YbCo2Ga2 [I4/mmm], -1% (001) biaxial strain / mBEEF / volume: 15.5 Å³/atom
Mn2In3 [P4/m] / MACE-MPA-0 (machine-learned potential) (remark: not the ground state) / volume: 19.7 Å³/atom